First-principles data

Q: What does r²SCAN give for the (100) surface of Y8IrZn2 (space group C2/m) (8.4 Å film)?
A: The nearest-neighbor distance averaged over all atoms is 2.841 Å, the vertical distance between the film's topmost and bottommost nuclei is 6.741 Å and the minimum atomic pair distance r_min is 2.805 Å.

Q: What does r²SCAN give for trigonal Au1 Co3 Sn2(101̄0) (space group P3̄m1, No. 164) (slab thickness = 7.5 Å)?
A: The nearest-neighbor distance averaged over all atoms is 2.487 Å, the vertical distance between the film's topmost and bottommost nuclei is 7.775 Å and the minimum atomic pair distance r_min is 2.300 Å.

Task: estimate the r²SCAN result for orthorhombic Al3 Co1 Cu2 Sc2 Zr1(010) (space group Amm2, No. 38) (slab thickness = 11.3 Å).
Answer: nearest-neighbor distance averaged over all atoms 2.509 Å, vertical distance between the film's topmost and bottommost nuclei 9.944 Å and minimum atomic pair distance r_min 2.381 Å

Task: estimate the r²SCAN result for orthorhombic C1 Cu1 Hf3(110) (space group Cmcm, No. 63) (slab thickness = 9.5 Å).
Answer: nearest-neighbor distance averaged over all atoms 2.290 Å, vertical distance between the film's topmost and bottommost nuclei 8.375 Å and minimum atomic pair distance r_min 2.085 Å